Formula & Case & Theory & Remark & BE(W 4f7/2) relative to the Fermi edge with single-line experimental calibration [eV] & XPS chemical shift of W 4f7/2 from the substrate component [eV] \\
\hline
W(110)-(2×1) with 0.5 ML of O in threefold hollow sites & surface W atom (bonded to O and 10 W, and to C of the adsorbate; 1.1 Å below the adsorbate-free surface's top heavy atom) beside reacted HCOOH (split into CH2O (on W) and O (on W)), adsorption density 0.88 nm⁻² & RPBE ΔSCF on r2SCAN+rVV10 geometries & its lab check passed, but had no case like this; other products may be lower & 31.31 & -0.08 \\